Calculated properties

Na2Sn4O9 (P-3c1)
functional: r2SCAN+rVV10
theoretical band gap: 2.4 eV